Calculated properties

Formula  Space group  Theory  Γ-point frequency of the computational cell's topmost phonon branch [cm⁻¹]
CdHg3Te4  I-42m  LDA  158.1